Within r²SCAN, Sr$_{2}$Nb$_{2}$O$_{7}$(110) surface [C2/m, #12] (5.6 Å slab) is found to have an EA of 2.24 eV. Within r²SCAN, Cs$_{2}$LiFeCl$_{6}$(110) surface [Fm$\bar{3}$m, #225] (7.1 Å slab) (remark: not the ground state) is found to have an EA of 5.23 eV. Within PBEsol, the (100) surface of MgZrTiO5 [C2/m] (10.0 Å film) is found to have an EA of 4.53 eV. the Cs2CeI6 (111) surface [Fm-3m] (t_film = 13.6 Å) was studied in HSEsol, where its EA equals 4.52 eV. The (100) surface of ZnVO3 [Pnma] (5.1 Å film) was studied in HSE06, where its EA equals 3.45 eV. Within AM05, scheelite-type CaMoO$_{4}$(101) surface [I4$_{1}$/a, #88] (4.7 Å slab) is found to have an EA of 2.41 eV. InGa$_{2}$Al$_{2}$Sb$_{5}$(010) surface [Cm, #8] (6.6 Å slab) was studied in HISS, where its EA equals 4.58 eV. A sheet of ZrTiI4 [Cm] (2 layers) was studied in LDA (remark: doubtful), where its EA equals 3.85 eV. Within PBEsol, the (100) surface of CaGa2SiN4 [I-42m] (7.4 Å film) is found to have an EA of 5.18 eV. Within PBEsol, TlHF$_{2}$(100) surface [I4/mcm, #140] (8.8 Å slab) is found to have an EA of 3.32 eV. Within MGGAC, a nanosheet of WMo$_{2}$S$_{5}$Te [Cm, #8] (2-layer) (remark: doubtful) is found to have an EA of 3.99 eV. MgZnSe$_{2}$(100) surface [Pna2$_{1}$, #33] (10.6 Å slab) was studied in PBEsol, where its EA equals 3.80 eV.